First-principles data

* Sb2S3, sheet, +2.4% equibiaxial in-plane strain: HSE06@PBE ionization energy 6.22 eV
* trigonal PtS2 (P-3m1), +2% axial strain in the [1-100] direction: MACE-MPA-0+D3(BJ) (machine-learned potential) (remark: doubtful: it relaxed to a cell whose proportions differ from the given one's by over 8%) lowest optical phonon at the zone centre (negative if imaginary) 272.2 cm⁻¹